| Crystal | Space group | Functional | Lowest Fermi level attainable by p-type doping, referenced to the VBM [eV] | n-type doping limit (E$_{CBM}$ − E$_{F}$) [eV] |
|---|---|---|---|---|
| Au6Sn7Si3P12 | R3 | the study of doping limits (r²SCAN+rVV10, against HSE06's band edges) | -0.25 | 0.19 |
| Pd$_{2}$HfS$_{6}$ | R$\bar{3}$m | the study of doping limits (r²SCAN+rVV10, against HSE06's band edges) | -0.74 | -0.31 |